Calculated properties

Compound; Space group; Case; Theory; Remark; Result
Zn2CdCaO4; #121; temperature: 300, mass of: Ca, mass: 24.3; Boltzmann equation in r2SCAN, with Ca's mass set to 24.3; -; "r2SCAN Boltzmann-transport lattice thermal conductivity κ_lat at 300 K, averaged over x, y and z, with the mass of one element artificially changed 9.43 W/(m K); largest eigenvalue of κ_lat (r2SCAN, phonon BTE, T = 300 K, one element's mass altered) 10.78 W/(m K); κ_lat along the lowest-conductivity axis (T = 300 K, BTE, r²SCAN, mass of one atomic species changed) 6.72 W/(m K); κ_lat anisotropy ratio (max/min) at 300 K from the r2SCAN phonon BTE with mass substitution on a single element 1.60; r2SCAN BTE isotope-pure κph at T = 300 K, averaged over directions, with one element assigned a different mass 9.74 W/(m K); r²SCAN BTE mode-averaged phonon linewidth normalized by frequency at 300 K with mass substitution on one element 1.40 %"
Ga2Sc2Y2O; #139; temperature: 300, mass of: Y, mass: 45.0; Boltzmann equation in r2SCAN, with Y's mass set to 45; "without scattering by electrons; metallic, and in good metals electrons carry most of the heat; the lattice part leaves out scattering by electrons, so may be too high"; "r2SCAN Boltzmann-transport lattice thermal conductivity κ_lat at 300 K, averaged over x, y and z, with the mass of one element artificially changed 10.15 W/(m K); largest eigenvalue of κ_lat (r2SCAN, phonon BTE, T = 300 K, one element's mass altered) 12.84 W/(m K); κ_lat along the lowest-conductivity axis (T = 300 K, BTE, r²SCAN, mass of one atomic species changed) 4.76 W/(m K); κ_lat anisotropy ratio (max/min) at 300 K from the r2SCAN phonon BTE with mass substitution on a single element 2.70; r2SCAN BTE isotope-pure κph at T = 300 K, averaged over directions, with one element assigned a different mass 10.38 W/(m K); κL along a at 300 K (BTE, r2SCAN, one element's mass modified) 12.84 W/(m K)"